Compound & Space group & Case & Functional & Result \\
\hline
La2AuAg3 & Pmm2 & - & vdW-DF-cx & volume 23.1 Å³ per atom \\
NaYSeTe & R3m & - & HSE06 & theoretical band gap 2.02 eV \\
SnSe2O6 & P2_1/c & +2.4% biaxial strain in the (100) plane, other dimensions held & PBEsol & theoretical band gap 3.00 eV \\
SrCa2P2 & P-3m1 & - & LDA & elastic Debye temperature 327.9 K \\
Ta3ZrVN5 & P3m1 & - & r2SCAN & resistivity from phonons at 300 K (in the basal plane) 21.89 μΩ cm; resistivity from phonons at 300 K (along c) 125.8 μΩ cm; electron-phonon coupling constant λ 0.294; electrons' mean free path at 300 K 13.61 nm \\
Ba2CaB2Se6 & C2/m & - & r2SCAN & formation energy -1.37 eV per atom \\
Ba2PBr & R-3m & on the lattice of Ba2PCl & HSE06 & theoretical smallest direct gap 1.712 eV \\
MgMnPt2 & Pmmm & - & HSE06 & bulk modulus 147 GPa \\
HfTa4Mo & P-1 & - & PBEsol & lattice constant a 3.239 Å; lattice constant b 5.402 Å; lattice constant c 6.741 Å; density 15.56 g/cm³; mean distance to the nearest neighbour 2.790 Å; mean distance from Hf to its 8 nearest neighbours 2.909 Å \\
ZrPtS2Te2 & P3m1 & - & rev-vdW-DF2 & volume 25.6 Å³ per atom \\
CdZn3SeTe3 & Pmm2 & - & PET-OMat-S (machine-learned potential) & volume 29.6 Å³ per atom \\
HfFe5 & P2/m & - & r2SCAN & volume 13.0 Å³ per atom \\